Simulation summary

Within PW91, ErTlSe2 (space group R-3m) is found to have a net magnetization of 0.71 Bohr magnetons per atom.
Within rev-vdW-DF2, WMoO6 (space group P2_1/m) (-0.8% [010] uniaxial strain) is found to have a maximum first-shell W–neighbour separation r_max of 2.043 Å and an average transverse strain of 0.431 %.